First-principles data

a-Si:H (10% H, H12Si108 cell), reaction Si-H + H2O → Si-OH + H2 of one molecule with one Si-H bond, at one 1.5 Å bond picked for a low transition state, with the attacked Si bonded to H at 1.50, Si at 2.32, Si at 2.37 and Si at 2.38 Å, and the leaving H to 1 Si, in the product by r2SCAN+rVV10 (remark: a learned potential made the glass) → distance from the attacked Si to the molecule's O 1.67 Å